## Mo (110), bare, reaction Mo(CO)6 → Mo(CO)5* + CO* at a full inhibitor layer of pyrrole (bound by pyrrole → C4H4N* + ½ H2; 4.6 per nm²), 10 Pa gas pressure, 1.54 nm² cell
transition-state theory on r2SCAN+rVV10 results
remark: not checked against measurements; a structure isn't fully relaxed; from a constrained structure, not a true saddle; with estimated vibrations
log10 of the prefactor of the reaction from the adsorbed state in s⁻¹ (250 °C): 9.0
log10 of the rate constant of the reaction from the adsorbed state in s⁻¹ (250 °C): -25.9

## a-Si3N4 surface bearing 4.3 NH2 groups and 4.3 NH groups per nm², reaction [C2H3O2]* + Ti(NMe2)4 → NMe2* + [C2H3O2]Ti(NMe2)3 (Ti(NMe2)4 = tetrakis(dimethylamido)titanium) at a full inhibitor layer of acetic acid (bound by AcOH + NH2* → C2H3O2* + NH3; 4.3 per nm²), less one molecule per cell,, 10 Pa gas pressure, 1.16 nm² cell
transition-state theory on r2SCAN+rVV10 results
remark: not checked against measurements; its edge-sharing tetrahedra may be unusually reactive; one patch of a glass that a learned potential made; the slab has a lower form; with estimated vibrations
log10 of the prefactor of the reaction from the adsorbed state in s⁻¹ (250 °C): 10.9
log10 of the rate constant of the reaction from the adsorbed state in s⁻¹ (250 °C): -15.9

## a-SiO2 with a surface OH coverage of 4.1 per nm², reaction Ru(C6H6)(chd) → Ru(C6H6)* + chd (Ru(C6H6)(chd) = (benzene)(1,3-cyclohexadiene)ruthenium) at a full inhibitor layer of bis(dimethylamino)dimethylsilane (bound by SiMe2(NMe2)2 + H* → SiC4H12N* + C2H7N; 2.1 per nm²), 10 Pa gas pressure, 1.45 nm² cell
transition-state theory on r2SCAN+rVV10 results
remark: not checked against measurements; from a constrained structure, not a true saddle; includes a rearrangement of the surface; one patch of a glass that a learned potential made; the constraint may raise the top; the products lie above the transition state; the slab has a lower form; with estimated vibrations
log10 of the prefactor of the reaction from the adsorbed state in s⁻¹ (250 °C): 12.8
log10 of the rate constant of the reaction from the adsorbed state in s⁻¹ (250 °C): -21.3

## bare Ru(0001), reaction Si(OH)(OtBu)3 → Si(OtBu)3* + OH* (Si(OH)(OtBu)3 = tris(tert-butoxy)(hydroxy)silane), 1.01 nm² cell, gas at 10 Pa
transition-state theory on r2SCAN+rVV10 results
remark: this method missed its lab check on sticking probabilities; a lower path may exist; crowded by its periodic images; with estimated vibrations
log10 of the prefactor of the reaction from the adsorbed state in s⁻¹ (250 °C): 10.3
log10 of the rate constant of the reaction from the adsorbed state in s⁻¹ (250 °C): 3.2

## model native oxide of Mo: a-MoO3, 4.1 OH nm⁻², reaction [C6H5N]H* + Hf(NMe2)4 → [C6H5N]Hf(NMe2)3* + HNMe2 (Hf(NMe2)4 = tetrakis(dimethylamido)hafnium) at a full inhibitor layer of aniline (bound by aniline + OH* → C6H6N* + H2O; 2.7 per nm²), less one molecule per cell,, 10 Pa gas pressure, 1.46 nm² cell
transition-state theory on r2SCAN+rVV10 results
remark: not checked against measurements; a higher saddle may lie on the way; a structure isn't fully relaxed; from a constrained structure, not a true saddle; its electronic state is in doubt; one patch of a glass that a learned potential made; with estimated vibrations
log10 of the prefactor of the reaction from the adsorbed state in s⁻¹ (250 °C): 13.1
log10 of the rate constant of the reaction from the adsorbed state in s⁻¹ (250 °C): 3.1

## a-TiO2 with a surface OH coverage of 4.1 per nm², reaction MoCl5 → MoCl4* + Cl* at a full inhibitor layer of 3-hexyne (bound by hexyne + H* → C6H11*; 2.7 per nm²), 10 Pa gas pressure, 1.46 nm² cell
transition-state theory on r2SCAN+rVV10 results
remark: not checked against measurements; from a constrained structure, not a true saddle; one patch of a glass that a learned potential made; with estimated vibrations
log10 of the prefactor of the reaction from the adsorbed state in s⁻¹ (400 °C): 13.2
log10 of the rate constant of the reaction from the adsorbed state in s⁻¹ (400 °C): 7.2

## bare Cu(111), reaction Hf(NMe2)4 → Hf(NMe2)3* + NMe2* (Hf(NMe2)4 = tetrakis(dimethylamido)hafnium) at a full inhibitor layer of 1,3-dimethylimidazol-2-ylidene (bound by IMe → C5H7N2* + ½ H2; 3.4 per nm²), less one molecule per cell,, 1.48 nm² cell, gas at 10 Pa
transition-state theory on r2SCAN+rVV10 results
remark: not checked against measurements; the inhibitors move aside, over an unknown barrier; with estimated vibrations
log10 of the prefactor of the reaction from the adsorbed state in s⁻¹ (250 °C): 9.9
log10 of the rate constant of the reaction from the adsorbed state in s⁻¹ (250 °C): -15.9

## a-HfO2 with a surface OH coverage of 6.7 per nm², reaction C3H7Cl2Si* + H2O → C3H8Cl2OSi + H* at a full inhibitor layer of trichloro(propyl)silane (bound by Si(nPr)Cl3 + H* → SiC3H7Cl2* + HCl; 2.5 per nm²), 10 Pa gas pressure, 1.19 nm² cell
transition-state theory on r2SCAN+rVV10 results
remark: this method missed its lab check on layers' densities and losses; a higher saddle may lie on the way; a lower path may exist; one patch of a glass that a learned potential made; other bonds change too; with estimated vibrations
log10 of the prefactor of the reaction from the adsorbed state in s⁻¹ (250 °C): 11.6
log10 of the rate constant of the reaction from the adsorbed state in s⁻¹ (250 °C): -3.6

## clean TiN(100) surface, reaction [C4H9S]* + Ru(EtCp)(dmpd) → dmpd* + [C4H9S]Ru(EtCp) (Ru(EtCp)(dmpd) = (2,4-dimethylpentadienyl)(ethylcyclopentadienyl)ruthenium) at a full inhibitor layer of butanethiol (bound by BuSH → C4H9S* + ½ H2; 5.6 per nm²), 10 Pa gas pressure, 1.78 nm² cell
transition-state theory on r2SCAN+rVV10 results
remark: not checked against measurements; from a constrained structure, not a true saddle; the reference layer relaxed to a lower form; with estimated vibrations
log10 of the prefactor of the reaction from the adsorbed state in s⁻¹ (250 °C): 13.9
log10 of the rate constant of the reaction from the adsorbed state in s⁻¹ (250 °C): -66.8

## W (110), bare, reaction [C5H7O2]* + Zr(NMe2)4 → NMe2* + [C5H7O2]Zr(NMe2)3* (Zr(NMe2)4 = tetrakis(dimethylamido)zirconium) at a full inhibitor layer of acetylacetone (enol) (bound by Hacac → C5H7O2* + ½ H2; 2.7 per nm²), 10 Pa gas pressure, 1.48 nm² cell
transition-state theory on r2SCAN+rVV10 results
remark: not checked against measurements; a higher saddle may lie on the way; with estimated vibrations
log10 of the prefactor of the reaction from the adsorbed state in s⁻¹ (250 °C): 8.0
log10 of the rate constant of the reaction from the adsorbed state in s⁻¹ (250 °C): -19.4

## Cu2O(100) with 5.6 bridging OH/nm² (model of native copper oxide), reaction Hf(NMe2)4 → Hf(NMe2)3* + NMe2* (Hf(NMe2)4 = tetrakis(dimethylamido)hafnium) at a full inhibitor layer of butylphosphonic acid (bound by BuPO3H2 + OH* → PC4H10O3* + H2O; 5.6 per nm²), 10 Pa gas pressure, 1.43 nm² cell
transition-state theory on r2SCAN+rVV10 results
remark: not checked against measurements; a surface atom is drawn up, over an unknown barrier; an inhibitor lifts off the surface, over an unknown barrier; from a constrained structure, not a true saddle; includes a rearrangement of the surface; its electronic state is in doubt; with estimated vibrations
log10 of the prefactor of the reaction from the adsorbed state in s⁻¹ (250 °C): 10.4
log10 of the rate constant of the reaction from the adsorbed state in s⁻¹ (250 °C): -52.5

## clean NiSi(010) facet (space group No. 62 in the Pnma setting, shortest lattice vector b), reaction SiMe3(NMe2) → SiMe3* + NMe2* (SiMe3(NMe2) = (dimethylamino)trimethylsilane), 10 Pa gas pressure, 1.13 nm² cell
transition-state theory on r2SCAN+rVV10 results
remark: this method missed its lab check on sticking probabilities; the slab has a lower form
log10 of the prefactor of the reaction from the adsorbed state in s⁻¹ (250 °C): 11.8
log10 of the rate constant of the reaction from the adsorbed state in s⁻¹ (250 °C): 2.5

## Si(100)-(2×1), with one H on each dimer atom, reaction Si-H* + Ru(tmm)(CO)3 → Si-Ru(CO)3(tmm·H)* (Ru(tmm)(CO)3 = tricarbonyl(trimethylenemethane)ruthenium) at a full inhibitor layer of butylphosphonic acid (bound by BuPO3H2 + H* → PC4H10O3* + H2; 5.1 per nm²), 1.18 nm² cell, gas at 10 Pa
transition-state theory on r2SCAN+rVV10 results
remark: not checked against measurements; a surface atom is drawn up, over an unknown barrier; from a constrained structure, not a true saddle; its electronic state is in doubt; other bonds change too; with estimated vibrations
log10 of the prefactor of the reaction from the adsorbed state in s⁻¹ (250 °C): 14.4
log10 of the rate constant of the reaction from the adsorbed state in s⁻¹ (250 °C): -46.7

## amorphous Al2O3 with 7.2 OH per nm², reaction C4H12NSi* + H2 → C4H13NSi + H* at a full inhibitor layer of bis(dimethylamino)dimethylsilane (bound by SiMe2(NMe2)2 + H* → SiC4H12N* + C2H7N; 1.8 per nm²), 1.11 nm² cell, gas at 10 Pa
transition-state theory on r2SCAN+rVV10 results
remark: this method missed its lab check on layers' densities and losses; one patch of a glass that a learned potential made; the slab has a lower form; with estimated vibrations
log10 of the prefactor of the reaction from the adsorbed state in s⁻¹ (250 °C): 13.2
log10 of the rate constant of the reaction from the adsorbed state in s⁻¹ (250 °C): -11.2